First-principles data

Crystal, Case, Functional, Remark, Stable charge across the gap of Si [e]
interstitial O near the interface of HfO2/SiO2 on Si(110), "4.0 Å into the amorphous HfO2 from interface 3, the second interface of SiO2 with HfO2, bonded to 2 Hf + 1 O at charge 0, bonded to 3 Hf at charge -2", r²SCAN, one site in one model; shallow levels aren't counted; the defect moves or rebonds away from this site; its depth differs with its charge, -2
O interstitial near the SiO2–Si(111) interface, "9.0 Å into the Si from interface 2, bonded to 2 Si at charge 0", r²SCAN, one site in one model; shallow levels aren't counted, 0.00
regular silicon-silicon bond near the interface of Si4O5N2 on Si(001), 0.1 Å into the a-Si4O5N2 from interface 2, r²SCAN, one site in one model; shallow levels aren't counted; a lower state of another sort isn't counted, 0.00